cesium potassium rubidium selenide (Cs$_{2}$KRbSe$_{2}$) [#115]; r2SCAN+rVV10; energy of formation -1.3 eV/atom